Computed values

boron nitride [F-43m, cubic], H–Mg complex (H_i–Mg_B), charge -1, spin 1/2, about C3v symmetry, nucleus: N with 4 B at 1.56 to 1.59 Å, 3.14 Å from the atom with the most spin, mean of 3 alike by PBEsol on HSE06 geometries (remark: this charge is never the stable one; the sign means little, as η is near 1) => ¹⁴N nuclear quadrupole coupling constant 0.15 MHz
w-aluminum nitride, Na dopant on an Al site (Na_Al), charge +1, spin 3/2, about C3v symmetry, nucleus: N with 3 Al at 1.88 to 1.91 Å and 1 Na at 2.19 Å, with the most spin, mean of 3 alike by r2SCAN on HSE06 geometries => ¹⁴N nuclear quadrupole coupling constant 4.71 MHz, site spin magnetisation (Voronoi-cell integration) 0.679 electrons